First-principles data

RuNi$_3$Si$_8$ in Fmmm, indium-on-silicon substitution (In$_{\mathrm{Si}}$), 1 in every 16 substituted / r2SCAN+SOC (remark: doubtful: it includes the strain energy of another functional's geometry) / substitution energy 1.25 eV
Ca$_2$GeS$_4$ in Fddd / hybrid DFT (HSE06) / volume 25.1 Å³/atom
Mo3Re2S10 in Cm / r2SCAN+D3(BJ) / formation energy -0.82 eV/atom
VIrGa, slab cut parallel to the (10-10) plane, film thickness ~12 Å, plane indexed on the ordered lattice, Al replacing the outermost Ga atoms / DFT (PBEsol) / mean distance to the nearest neighbour 2.524 Å / height between the outermost atoms 10.49 Å / distance from a replaced site to the nearest atom of the rest of the film 2.553 Å
Nb6MoRu in I4/mmm, (100) surface, 11.3 Å film / DFT (PBEsol) / surface energy 2.67 J/m2
LaAg$_9$Zn$_3$ in P-1, neutral zinc self-interstitial (Zn$_{\mathrm{i}}$), 26-atom cell, chemical potentials of the pure elements / hybrid DFT (HSE06) (remark: doubtful: it includes the strain energy of another functional's geometry) / formation energy 1.49 eV
SrNiAl2 in R3m, (11-20) surface, 4.2 Å film / DFT (PBEsol) (remark: doubtful) / density of states within about 0.2 eV of the Fermi level 0.938 states/eV per atom
LaIr$_2$In$_2$ in I4/mmm / r2SCAN+SOC / density of states within about 0.2 eV of the Fermi level 0.646 states/eV per atom
Mn$_2$NiAl$_3$ in P4/mmm / hybrid DFT (HSE06) / net magnetic moment 1.12 μB/atom
Mn$_2$GeI$_6$ in P-31m, 2D sheet, layer count 2 / SCAN+rVV10 (remark: not the ground state) / largest spin moment on one atom 4.469 μB
BaMgO$_2$(010) slab in Pnma, film 5.2 angstroms in thickness / hybrid DFT (HSE06) / computed smallest direct gap 3.136 eV
Mg$_2$Cd$_3$STe$_4$(010) slab in Cm, film 4.5 angstroms in thickness / HISS+SOC / electron affinity 3.01 eV
Sc7InN8 in P4/mmm, Y substituting for Sc (site 1 of 4), 3.57% Y / hybrid DFT (HSE06) / computed widest gap near the Fermi level 1.066 eV / computed gap between filled and empty levels 1.066 eV
CaHf3Pd12 in P4/mmm / r2SCAN+SOC / density of states within about 0.4 eV of the Fermi level 0.250 states/eV per atom
Ba$_4$PoI$_4$(001) slab in C2/m, film 10.4 angstroms in thickness / DFT (r2SCAN) / work function 2.30 eV
SiGeS4 in I41/a / rev-vdW-DF2 / volume 21.5 Å³/atom
Pd$_5$GaP in P4/mmm, indium-on-gallium substitution (In$_{\mathrm{Ga}}$), 1 in every 4 substituted / PET-OMat-S (machine-learned potential) / substitution energy 0.06 eV
CaMo$_2$O$_4$ in Imma, vanadium-on-molybdenum substitution, 1 in every 8 substituted / HISS / net spin moment of the cell 1 μB / largest spin moment on one atom 1.895 μB
GeS$_2$ in I-42d, platinum-on-germanium substitution (Pt$_{\mathrm{Ge}}$), 1 in every 10 substituted / AM05 / net spin moment of the cell 1.999 μB / largest spin moment on one atom 0.572 μB
BaMgBiH(11-20) slab in P3m1, film 12.0 angstroms in thickness / DFT-LDA / computed band gap 1.20 eV
C2MnO6 in R-3, atomically thin sheet, 2 layers thick / hybrid DFT (HSE06) / hole mass (harmonic mean over directions) 1.813 m_e / largest spin moment on one atom 2.820 μB
Ge$_3$SiC in C2/m, nitrogen-on-carbon substitution (N$_{\mathrm{C}}$), 1 in every 6 substituted / DFT (r2SCAN) / substitution energy -0.60 eV
CsCl-type BeTi / DFT-LDA / computed gap between filled and empty levels 0.000 eV
Ta$_2$Ti$_3$Nb$_4$ in Fmmm / DFT (PBEsol) (remark: doubtful: the cell and its end members may not have kept one structure) / energy of mixing from Ta5Nb4 and Ti5Nb4 in the Fmmm structure 25.10 meV/atom